DFT results

Within r2SCAN, Ba4YPd3O12 (barium yttrium palladium oxide) (R-3m, rhombohedral) is found to have a μ_0M of 0.039 T and a spin polarization at E_F of -77 %.